Calculated properties

rev-vdW-DF2//r2SCAN+rVV10 gives the reaction Zn(C2H5)2(g) → ZnC2H5* + C2H5* (dissociative adsorption; ZnC2H5 goes to the P atom and C2H5 to the Ga atom) at the two atoms of one dimer (bare Ga and bare P) on clean GaP(001)-2×4 reconstruction with mixed dimers (A$_{cell}$ = 2.36 nm²) (remark: not checked against measurements) an initial-state adsorption energy ΔE$_{ads}$ (negative if energetically favourable) of -0.61 eV and an E$_{rxn}$ of the product vs. separated reactants of -1.42 eV.